With PET-MAD-S 1.6+D3(BJ) (machine-learned potential), we obtain for a (110)-oriented Ga2SbBi surface (space group I-42d, No. 122) (4.5 Å thick film) a surface energy of 0.5 J/m².
With SevenNet-0 (machine-learned potential), we obtain for a neutral Ir vacancy in Mo6IrPt (space group Pm-3) (32-atom cell, from the pure elements) a defect formation energy of 2.9 eV.